Computed values

formula, system, functional, remark, result
"t-ZrO2 (space group P42/nmc) with 3.12% Sr on cation sites, 1.56% compensating V_O and 3.12% uncompensated V_O, each per O site", "zero stress, one Zr31SrO61 special quasirandom structure (SQS)", hybrid DFT (HSE06), "not checked against measurements; the tetragonal cell is distorted, and is tetragonal only on average", average high-frequency dielectric constant ε∞ 4.98
O vacancy near the amorphous La2O3/amorphous HfO2 interface, "5.7 Å into the amorphous La2O3 from interface 1, total charge +1, reaction: H in the O vacancy → the vacancy + H on a nearby anion", HISS, one path at one site in one model; not checked against measurements, forward barrier height 2.44 eV; energy of the transition state relative to the final state 0.53 eV; ΔE_rxn 1.92 eV